Computed values

DFT (LDA) run on tetragonal AlCo2U2 in P4/mbm, manganese at the cobalt position, site fraction 1/12 (remark: doubtful: it includes the strain energy of another functional's geometry) finished: ΔE_sub = 0.1 eV
optB88-vdW run on rutile germanium dioxide in P42/mnm, iridium at the germanium position, site fraction 1/8 finished: ΔE_sub = 2.2 eV
DFT-r2SCAN run on beta-diniobium carbide in P-31m, cerium at the niobium position, site fraction 1/18 finished: ΔE_sub = 2.5 eV
PET-MAD-S 1.6 (machine-learned potential) run on orthorhombic ZnCaSrPAs in Cmc21, cadmium at the zinc position, site fraction 1/6 finished: ΔE_sub = 0.3 eV
DFT (LDA) run on hexagonal Sn3Sc5 in P63/mcm, germanium at the tin position, site fraction 1/12 (remark: doubtful: it includes the strain energy of another functional's geometry) finished: ΔE_sub = -0.3 eV
DFT-r2SCAN run on rhombohedral In3RuBa in R-3m, silver at the ruthenium position, site fraction 1/7 finished: ΔE_sub = 1.2 eV
DFT-HSE06 run on tetragonal NbZr3HfN5 in I4mm, fluorine at the nitrogen position (next to 4 Hf, 1 Nb and 1 Zr), site fraction 1/25 (remark: doubtful) finished: ΔE_sub = 0.2 eV
PET-OMAD-S (machine-learned potential) run on monoclinic Sn2Pd4Ca3 in C2/m, gallium at the tin position, site fraction 1/8 finished: ΔE_sub = 0.2 eV
BEEF-vdW run on Y2PtAl6Ge4 in R-3m, As substituting for Ge (7-fold site), 1 in 16 (remark: doubtful: it includes the strain energy of another functional's geometry) finished: ΔE_sub = -0.2 eV
DFT-HSE06 run on monoclinic ZrY2O5 in C2/c, nitrogen at the oxygen position (site 3 of 3), site fraction 1/20 finished: ΔE_sub = 5.5 eV
DFT-PBEsol run on monoclinic Al5GaAs4Sb2 in P2, tin at the aluminum position (site 1 of 3), site fraction 1/10 finished: ΔE_sub = 1.2 eV
DFT (LDA) run on tetragonal InNb2 in I4/mmm, tantalum at the niobium position, site fraction 1/18 (remark: doubtful: it includes the strain energy of another functional's geometry) finished: ΔE_sub = 0.1 eV
r²SCAN+SOC run on tetragonal Pd9Hf2Mg in P4/mmm, zinc at the palladium position (site 2 of 4), site fraction 1/18 (remark: doubtful: it includes the strain energy of another functional's geometry) finished: ΔE_sub = 0.2 eV
DFT-HSE06 run on tetragonal GaHf2As3 in P-4m2, aluminum at the gallium position, site fraction 1/8 (remark: doubtful: it includes the strain energy of another functional's geometry) finished: ΔE_sub = -0.1 eV
SevenNet-l3i5 (machine-learned potential) run on triclinic In4NP2As in P1, ruthenium at the indium position (site 3 of 4), site fraction 1/16 finished: ΔE_sub = 0.9 eV
DFT-PBEsol run on L12 SnPd3 in Pm-3m, manganese at the palladium position, site fraction 1/24 (remark: doubtful) finished: ΔE_sub = 0.6 eV
optB88-vdW run on tetragonal Rh3BSn in I4/mcm, antimony at the tin position, site fraction 1/6 (remark: doubtful: it includes the strain energy of another functional's geometry) finished: ΔE_sub = 0.5 eV
DFT-PBEsol run on tetragonal Au5MgAs in P4/mmm, silver at the gold position (10-fold site), site fraction 1/20 finished: ΔE_sub = 0.1 eV
DFT-PBEsol run on Ruddlesden-Popper Sr3Fe2O6 in I4/mmm, Cd substituting for Fe, 1 in 8 (remark: not the ground state) finished: ΔE_sub = 1.2 eV
DFT (LDA) run on MoCu2Al6 in P-3m1, W substituting for Mo, 1 in 4 (remark: doubtful: it includes the strain energy of another functional's geometry) finished: ΔE_sub = 0.6 eV
PET-OMat-S+D3(BJ) (machine-learned potential) run on rhombohedral Y2CBr2 in R-3m, germanium at the carbon position, site fraction 1/7 finished: ΔE_sub = 0.1 eV
mBEEF run on tetragonal Co8RuS8 in I4/mmm, tellurium at the sulfur position (4-fold site), site fraction 1/16 (remark: doubtful: it includes the strain energy of another functional's geometry) finished: ΔE_sub = 1.2 eV
r²SCAN-L run on Nb2V2C3 in R3m, N substituting for C (site 1 of 3), 1 in 12 (remark: doubtful: it includes the strain energy of another functional's geometry) finished: ΔE_sub = -1.2 eV
DFT-HSE06 run on triclinic TiLi2Cs2O4 in P-1, arsenic at the oxygen position (site 2 of 4), site fraction 1/16 (remark: doubtful: it relaxed to a cell whose proportions differ from the given one's by over 8%) finished: ΔE_sub = 4.7 eV
DFT (LDA) run on ZrS3 in P21/m, Al substituting for S (site 2 of 3), 1 in 36 (remark: doubtful: it includes the strain energy of another functional's geometry) finished: ΔE_sub = 1.1 eV
DFT (LDA) run on orthorhombic AlAuS2 in Ibam, silicon at the aluminum position, site fraction 1/8 (remark: doubtful: it includes the strain energy of another functional's geometry) finished: ΔE_sub = 2.6 eV
DFT-HSE06 run on rhombohedral NiIrSi4 in R-3m, zinc at the silicon position (4-fold site), site fraction 1/16 (remark: doubtful: it includes the strain energy of another functional's geometry) finished: ΔE_sub = 0.6 eV
r²SCAN+SOC run on MoSi2-type AlAu2 in I4/mmm, mercury at the aluminum position, site fraction 1/9 (remark: doubtful: it includes the strain energy of another functional's geometry) finished: ΔE_sub = 1.7 eV
r²SCAN+rVV10 run on Ge7C5 in Cm, Al substituting for Ge (site 5 of 7), 1 in 21 (remark: doubtful: it includes the strain energy of another functional's geometry) finished: ΔE_sub = -0.9 eV
DFT (LDA) run on Ga2Al3N4P in I-4m2, As substituting for N (next to 4 Al), 1 in 20 (remark: doubtful: it includes the strain energy of another functional's geometry) finished: ΔE_sub = 4.5 eV
DFT-PBEsol run on Fe4CaSb12 skutterudite, cadmium at the antimony position, site fraction 1/24 finished: ΔE_sub = 1.4 eV
DFT-HSE06 run on rhombohedral Ga4RhIr2Ba in R-3m, nickel at the iridium position, site fraction 1/8 finished: ΔE_sub = 0.5 eV